## gaseous RuO2, 10 Pa mixed with 100 Pa of N2
unimolecular rate theory on ωB97M-V//PBE0-D3(BJ) results
remark: this method missed its lab check on main-group rates; the fastest channel needs a change of spin, so may be far slower; spin-orbit coupling is treated only roughly
common logarithm of the upper bound to the total one-step unimolecular thermal decomposition rate in s⁻¹ at 100 °C: -61.6
common logarithm of the upper bound to the total one-step unimolecular thermal decomposition rate in s⁻¹ at 200 °C: -46.6
common logarithm of the upper bound to the total one-step unimolecular thermal decomposition rate in s⁻¹ at 300 °C: -36.8
common logarithm of the upper bound to the total one-step unimolecular thermal decomposition rate in s⁻¹ at 400 °C: -30.0

## gas-phase ion-pair formation e⁻ + BCl2(Me-amd) → BCl(Me-amd)⁺ + Cl⁻ + e⁻, Me-amd: N,N'-dimethylacetamidinato
B2GP-PLYP-D3(BJ)//ωB97X-D3(BJ) results
remark: not checked against measurements
thermodynamic threshold energy at 0 K: 6.29 eV

## gas-phase reaction Si2H6 + HF → SiH3F + SiH4
CCSD(T)//PBE0-D3(BJ) results
remark: not checked against measurements
molar enthalpy of reaction, Δ_rH_m, at 298 K: -126.5 kJ/mol

## nitrogen-on-oxygen substitutional defect in amorphous indium-gallium-zinc oxide (In:Ga:Zn molar ratio of 1:3:2), site-averaged (n = 3), defect anion environment 2 In + 1 Ga, EF at the conduction band minimum, reference states ½N2 and ½O2
HSE06 results
remark: a learned potential made the glass; not checked against measurements, and a related check on crystals missed; a single hole may be bound too weakly
energy of formation for charge state 0: 4.66 eV

## Ir(111), with a quarter layer of O in fcc hollows (2×2), C atom (in C5H5Ru; bonded to H, 2 C and Ru; one of 5 alike) of the adsorbed product of the step RuCp2 → Ru(C5H5)* + C5H5*, coverage 0.98 per nm²
RPBE ΔSCF on r2SCAN+rVV10 geometries results
remark: not checked against measurements; the product may have lower forms
work-function-corrected C 1s BE shift (adsorbate-free surface Φ added) relative to C bonded to H, 2 C and Ru in gas-phase Ru(C5H5)2: -0.14 eV

## tetragonal (P42/nmc) ZrO2 doped with 6.25 at.% Si (cation basis), in-plane lattice fixed to the polar phase's (111) plane at +1% biaxial strain, most stable orientation of this phase, one Zr30Si2O64 special quasirandom structure
LDA results
remark: not checked against measurements; the tetragonal cell is distorted, and is tetragonal only on average
pseudocubic short-axis length: 5.027 angstrom
length of the middle pseudocubic axis: 5.055 angstrom
pseudocubic long-axis length: 5.140 angstrom

## bare tungsten(110), reaction MoCl5 → MoCl4* + Cl* at a full inhibitor layer of methanethiol (bound by MeSH → CH3S* + ½ H2; 8.1 per nm²), less one molecule per cell,, 1.48 nm² periodic slab model
r2SCAN+rVV10 results
remark: not checked against measurements; the adsorbed precursor is ionized, so this holds only at about one per cell; the reference layer relaxed to a lower form
activation barrier from the adsorbed state: 1.18 eV

## α-Al2O3 (R-3c, no. 167), point defect V_O, charge -1, spin 1/2, about C1 symmetry, nucleus: Al with 5 O at 1.83 to 2.05 Å, 3.61 Å from the atom with the most spin
PBEsol on HSE06 geometries results
remark: this charge is never the stable one
e²qQ/h of ²⁷Al: -8.28 MHz
Voronoi spin population of the atom: 0.194 electrons

## fluorine-passivated β-Ga2O3(010) with 11.6 fluorine atoms per nm², ligand transfer F* + Zn(C2H5)2 → C2H5* + ZnF(C2H5), which hands C2H5 to a top Ga atom (originally bonded to 3 F and 2 O), in-plane supercell area: 1.37 nm2
r2SCAN+rVV10 results
remark: its electronic state is in doubt; the surface is metastable, as it has a lower form
ΔZPE of adsorption before reaction: 0 eV

## gaseous CrMe⁻, anion of: methylchromium
ωB97M-V//ωB97X-D3(BJ) results
ground state multiplicity M: 5

## gas-phase dissociative ionization e⁻ + TeHPh → TeH⁺ + Ph + 2 e⁻
ωB97M-V//ωB97X-D3(BJ) results
remark: not checked against measurements
thermodynamic threshold energy at 0 K: 11.71 eV

## the reaction C2H4* → CH2CH* + H* on Si-terminated hexagonal MoSi2(10-11)
harmonic transition-state theory on optB88-vdW//rev-vdW-DF2 results
remark: the same calculation in rev-vdW-DF2 missed its lab check on barriers
decadic logarithm of the forward rate coefficient in s⁻¹ at 200 °C: 5.6
decadic logarithm of the forward rate coefficient in s⁻¹ at 300 °C: 6.8
decadic logarithm of the forward rate coefficient in s⁻¹ at 400 °C: 7.7
log10 of the reverse rate constant in s⁻¹ at 300 °C, per site at unit coverages: 7.1
log10 of the reactive sticking coefficient at 300 °C: 0.0